* AlSiTe [R-3m]: G0W0 from r2SCAN computed smallest vertical QP gap minus fundamental QP gap (G₀W₀ without e–h interaction) 0.27 eV
* CaSi₇N₁₀ [Pc]: G0W0 from r2SCAN computed smallest vertical QP gap minus fundamental QP gap (G₀W₀ without e–h interaction) 0.13 eV
* C₁₈H₅BO₂NSClF₁₀ [P-1]: G0W0 from r2SCAN computed smallest vertical QP gap minus fundamental QP gap (G₀W₀ without e–h interaction) 0.00 eV
* HfZrO4 [P21]: G0W0 from r2SCAN computed smallest vertical QP gap minus fundamental QP gap (G₀W₀ without e–h interaction) 0.19 eV
* Rb7NbAs4 [Pmn21]: G0W0 from r2SCAN computed smallest vertical QP gap minus fundamental QP gap (G₀W₀ without e–h interaction) 0.09 eV
* Zn₂GeS₄ [I-42m]: G0W0 from r2SCAN computed smallest vertical QP gap minus fundamental QP gap (G₀W₀ without e–h interaction) 0.00 eV
* Ba₂CdTe₃ [Pnma]: G0W0 from r2SCAN computed smallest vertical QP gap minus fundamental QP gap (G₀W₀ without e–h interaction) 0.00 eV
* cubic double perovskite Ba₂MgWO₆: G0W0 from r2SCAN computed smallest vertical QP gap minus fundamental QP gap (G₀W₀ without e–h interaction) 0.06 eV
* Mg₂HgZn₂Se₅ [I-4m2]: G0W0 from r2SCAN computed smallest vertical QP gap minus fundamental QP gap (G₀W₀ without e–h interaction) 0.00 eV
* CsNdCdTe₃ [Cmcm]: G0W0 from r2SCAN (remark: 4f levels left out) computed smallest vertical QP gap minus fundamental QP gap (G₀W₀ without e–h interaction) 0.04 eV
* zinc-blende BP: G0W0 from r2SCAN computed smallest vertical QP gap minus fundamental QP gap (G₀W₀ without e–h interaction) 2.38 eV
* ZrGeO₄ [I4₁/a]: G0W0 from r2SCAN computed smallest vertical QP gap minus fundamental QP gap (G₀W₀ without e–h interaction) 0.15 eV
* InGeSe₃ [P-31m]: G0W0 from r2SCAN computed smallest vertical QP gap minus fundamental QP gap (G₀W₀ without e–h interaction) 0.40 eV
* R-Nb₂O₅ [C2/m]: G0W0 from r2SCAN computed smallest vertical QP gap minus fundamental QP gap (G₀W₀ without e–h interaction) 0.61 eV
* Ba2SrThTe7 [Imm2]: G0W0 from r2SCAN computed smallest vertical QP gap minus fundamental QP gap (G₀W₀ without e–h interaction) 0.00 eV
* LiAlO₂ [Pna2₁]: G0W0 from r2SCAN computed smallest vertical QP gap minus fundamental QP gap (G₀W₀ without e–h interaction) 0.22 eV